* Ga<sub>3</sub>Te<sub>2</sub>S in P-3m1, P-3m1 order with 17% unlike pairs: r2SCAN formation energy -0.25 eV per atom
* Na<sub>4</sub>Mn<sub>4</sub>PAs<sub>3</sub> in P4mm: LDA (remark: doubtful: it includes the strain energy of another functional's geometry) formation energy -0.39 eV per atom
* Ti<sub>2</sub>NbCN<sub>2</sub> in P3m1: PET-OMAD-S (machine-learned potential) formation energy -1.47 eV per atom
* HfVTi<sub>2</sub>O<sub>8</sub> in P2: PBEsol formation energy -3.06 eV per atom